| Formula | Space group | Functional | Remark | Result |
|---|---|---|---|---|
| Ca3Rh4Ge13 | Pm-3n | r2SCAN | - | B_0 97 GPa |
| (110)-oriented Ag3Ge2Si3P6 surface | I-43m | r2SCAN | perhaps lowered by a distortion | surface energy per unit area 1.08 J/m² |
| (101)-oriented ordered RhIn0.8Al0.2 surface | C2/m | r2SCAN+rVV10 | - | work function Φ 4.72 eV |
| Mg7Sc14Ti2Te28Se4 | Cm | HSE06 | - | calculated bandgap 0.98 eV |
| Mg2ScTaO6 | R3 | HSE06 | - | calculated minimum direct band gap 6.30 eV; crystal density 5.62 g/cm^3; formation energy ΔE_cp relative to the most competing phases 14 meV/atom |
| Ta8N13 | C2/m | r2SCAN, harmonic | - | lowest Γ-point optical phonon frequency (r2SCAN, negative if imaginary) -77 cm-1; highest Γ-point phonon frequency without LO-TO splitting (r2SCAN) 876 cm-1; min. cell-doubling phonon freq. (r2SCAN, imaginary as negative) -88 cm-1; frequency of the most unstable phonon mode from r2SCAN (negative, or 0 if all modes are stable) -88 cm-1; phonon cutoff frequency from r2SCAN 919 cm-1 |
| (001)-oriented MgPd5Te surface | P4/mmm | PBEsol | - | surface energy per unit area 1.17 J/m² |
| Ni3CuAlSi3 | R3 | r2SCAN | - | net magnetic moment μ 0.00 μ_B/atom |